Calculated properties

CHGNet 0.3.0 (machine-learned potential) run on TaTi (No. 65), under uniaxial strain of +1.2% in the [100] direction finished: lowest q = 0 optical phonon frequency ν_opt (minus sign if imaginary) = 59.10 cm^-1